DFT results

[r²SCAN+rVV10] monoclinic MnTe2S6 (space group C2/m), T = 300 K: κL,a = 0.87 W m⁻¹ K⁻¹, b-axis lattice thermal conductivity = 7.5 W m⁻¹ K⁻¹, κL,c = 1.4 W m⁻¹ K⁻¹